With r2SCAN meta-GGA, we obtain for crystalline InGaZnO4 (R3m) containing 4.9×10²⁰ cm⁻³ of substitutional Ge on 4% of the Zn positions (crystalline, Ga and Zn in distinct layers, ordered neutral dopants, lattice constants fixed at pristine r2SCAN values, SOC neglected) (remark: not checked against measurements) a zone-folding-corrected Fermi velocity ratio v_F(doped)/v_F(undoped band) of 1.04, a Fermi-surface spectral weight of the unfolded band of 96 %, a Ge character of the band at the Fermi surface of 0.8 % and a band weight on replaced host atom (undoped, at FS) of 0.3 %.

Calculations on the complex formed by Ga replacing Al and Ge replacing Al in wurtzite aluminum nitride (P63mc) (charge 0, spin 1/2, about Cs symmetry, nucleus: N with 4 Al at 1.88 to 1.89 Å, 4.8 Å from the atom with the most spin) with DD-PBE0 on HSE06 geometries (remark: this charge is never the stable one; rough, as it's sensitive to the k-mesh) yield an isotropic ¹⁴N hfcc of 8.74 MHz and a nitrogen-14 anisotropic hyperfine parameter (A∥ − a)/2 of 0.32 MHz.

Calculations on the reaction W-O + H2S → W-SH + H-O of one molecule with one W-O bond in non-crystalline WO3 (one typical bond, r = 2.02 Å, θ(W–O–W) = 170°, nearest neighbors of attacked W: 5 O, of leaving O: 2 W) with r²SCAN on r²SCAN+rVV10 geometries (remark: the same calculation in r2SCAN+rVV10 missed its lab check on reaction energies; a learned potential made the glass; other bonds change too; its cells are open ones, with large voids; the search is unsure in glasses with a metal; the attacked bond doesn't fully break) yield an energy change on reaction, starting from the free gas and the gas-free glass (negative when favoured) of -0.26 eV.

With PBEsol ΔSCF on HSE06 geometries, we obtain for an O atom (bonded to 3 Si at 1.67 to 1.79 Å; bonded to the added Si; 1.3 Å into the amorphous SiO2 from the interface) at Si on C's site (charge +2; 0.3 Å into the 4H-SiC from the interface) in a stack of SiO2/4H-SiC(11-20) (remark: atoms' shifts narrowly missed their lab check; one small model of the interface; includes a wider rearrangement of the stack; atoms move off their sites) an O 1s core-level shift relative to the same atom in the defect-free structure of 2.14 eV, an O 1s binding-energy shift excluding final-state screening, vs. the same atom with no defect of 2.01 eV and a final-state component of the O 1s CLS vs. the same atom in the defect-free cell of 0.13 eV.

With r²SCAN+rVV10, we obtain for the band of the O-C stretch of CH bonded to two C and O (mixed with the Si-O stretch of OH bonded to Si; the lower in wavenumber of 2 such; one mode per cell) at the reacting site after the step O-SiMe3* + [AlMe2(OiPr)]2 → O-Al2Me3(OiPr)2* + SiMe4 (earlier: SiMe3(NMe2) binds at O-H and loses NMe2 as HNMe2) on α-cristobalite SiO2(101) with 4.9 single silanols per nm² (1.6 nm² cell) (remark: the product may have lower forms) a mean internuclear distance r of the bonds taking part in the stretch of 1.451 Å, a Cartesian harmonic force constant k coupling the two atoms along their bond of 15.0 eV/Å² and a fraction of the band's vibrational character from the assigned motion of 30 %.

With r²SCAN + T-matrix and Boltzmann transport, we obtain for In replacing Zn in cubic zinc telluride (F-43m) (defects of charge +1 at 1 × 10²⁰ cm⁻³, no scattering by free electrons or holes) (remark: this method missed its lab check on dopants that give free carriers; the change in the bonds probably reaches beyond the atoms calculated) a κ_L (300 K, defect mass perturbation only) of 16.6 W/mK.

With DD-PBE0 on HSE06 geometries, we obtain for the complex formed by La replacing Hf and La replacing Hf in zircon-type hafnium silicate (charge 0, spin 1, about C1 symmetry, nucleus: O with 1 Si at 1.61 Å and 2 La at 2.35 to 2.39 Å, 5.57 Å from the atom with the most spin) (remark: the defect's images may have set the spin's place) an isotropic hyperfine parameter a for ¹⁷O of -12.7 MHz, an anisotropic ¹⁷O hyperfine coupling constant b (A∥ = a + 2b) of -31.6 MHz, a ¹⁷O C_Q of -7.00 MHz and a Voronoi spin population of the atom of 0.389 electrons.

Calculations on an O atom (bonded to 2 In and 1 Ga at 1.80 to 2.17 Å) in amorphous In-Ga oxide (In:Ga = 2:1) (defect-free, quenched sample 7) with LAK on r²SCAN geometries (remark: such values missed their lab check; a learned potential made the glass) yield a C_Q (e²qQ/h) of ¹⁷O of 4.99 MHz.